Simulation summary

[BEEF-vdW, on RPBE's structures] Fe4Al3Si (I4/mmm), (101) surface, slab: large: H adsorption energy (BEEF-vdW) = -0.42 eV, Cl adsorption energy (BEEF-vdW) = -1.41 eV, E_ads(H) − E_ads(Cl) (BEEF-vdW) = 0.98 eV
[BEEF-vdW, on RPBE's structures] Cu₂GeTe₃ (Imm2), (101) surface plane: H adsorption energy (BEEF-vdW) = 0.18 eV
[BEEF-vdW, on RPBE's structures] BiCuOS (P4/nmm), (102) surface plane, slab: large: H adsorption energy (BEEF-vdW) = 0.43 eV, CH₃ adsorption energy (BEEF-vdW) = 0.67 eV, ΔΔE_ads(H − CH₃) from DFT with BEEF-vdW = -0.24 eV
[BEEF-vdW, on RPBE's structures] La2Pt3Ge (Pmm2), (111) surface: H adsorption energy (BEEF-vdW) = -0.09 eV